formula	symmetry	case	theory	average outward relaxation of the first-neighbor shell around the defect [Å]	largest displacement of a host atom [Å]
TiRu$_{2}$IrCo$_{4}$	C2/m	neutral Ti vacancy ($\mathrm{V_{Ti}}$), 32-atom simulation cell	r²SCAN	-0.063	0.071
MgSc$_{4}$Cu$_{5}$	P4/mmm	neutral Mg vacancy ($\mathrm{V_{Mg}}$), 40-atom simulation cell	r²SCAN	-0.410	0.411
Sr$_{2}$CdO$_{3}$	Immm	neutral O vacancy ($\mathrm{V_{O}}$) (site 2 of 2), 30-atom simulation cell	HSE06	0.031	0.208
HfZrCS	P$\bar{6}$m2	neutral S vacancy ($\mathrm{V_{S}}$) (next to 6 Zr), 32-atom simulation cell	r²SCAN	0.007	0.026
Mo$_{4}$Co$_{3}$	Cmmm	neutral Mo-on-Co antisite ($\mathrm{Mo_{Co}}$), 28-atom simulation cell	r²SCAN	0.062	0.085
Sr$_{4}$Bi$_{2}$Sb	I$\bar{4}$2d	neutral Sb vacancy ($\mathrm{V_{Sb}}$), 28-atom simulation cell	r²SCAN	0.249	0.328
Hf$_{5}$Mo$_{5}$Ge$_{6}$	P321	neutral Mo vacancy ($\mathrm{V_{Mo}}$) (14-fold site), 32-atom simulation cell	r²SCAN	-0.018	0.135
TiAl$_{2}$	Pmmn	neutral Ti vacancy ($\mathrm{V_{Ti}}$), 24-atom simulation cell	r²SCAN	-0.053	0.211